DFT results

According to LDA on rescaled PBEsol geometries, the step along [-12-10] on the (10-10) surface of Co [P63/mmc] (unreconstructed, terrace ending in a close pair of planes, one layer high, from the vicinal (20-21) surface with terraces 7.9 Å wide, second lowest-energy edge termination in PBEsol, whose least coordinated atom is Co with 6 neighbours) (remark: such dipoles came out smaller than the few measured ones) has a step dipole moment per repeat unit (positive when it reduces the work function) of 0.191 D.